{"formula": "In for Si in plane 1 (site 1, with 1 Ti and 4 Si as neighbours) at a contact of amorphous Ti0.50Si0.50 on Si, sample 10", "xc": "a tunnelling model on r2SCAN (VASP, relaxed, k points: 4, spin orbit: False)", "log10(ρc [Ω·cm²])": -8.70}
{"formula": "Ga replacing Ge at site 11 of an amorphous Ti0.50(Si,Ge)0.50 film in contact with Si0.5Ge0.5 (sample 11, coordination: 5 Ti, 2 Ge, 1 Si)", "xc": "a tunnelling model on r2SCAN (VASP, relaxed, force limit: 0.01)", "log10(ρc [Ω·cm²])": -9.14}
{"formula": "Sb for Si in plane 2 (site 4, with 3 Ti and 3 Si as neighbours) at a contact of amorphous Ti0.50Si0.50 on Si, sample 14", "xc": "a tunnelling model on r2SCAN (VASP, relaxed, spin orbit: False)", "log10(ρc [Ω·cm²])": -9.31}
{"formula": "Sn in a void of the film (site 2, with 1 Ti and 6 Si as neighbours) at a contact of amorphous Ti0.50Si0.50 on Si, sample 4", "xc": "a tunnelling model on HSE06 + spin-orbit coupling", "log10(ρc [Ω·cm²])": -9.10}